{"compound": "Cd3ZnSe3Te", "space_group": "Pm", "method": "HSE06", "calculated minimum direct band gap [eV]": 1.558}
{"compound": "Ga", "space_group": "R-3m", "system": "at 1 GPa", "method": "PBEsol", "wavenumber of the lowest-lying optical phonon at the Brillouin zone centre (negative if imaginary) [cm-1]": 17.26}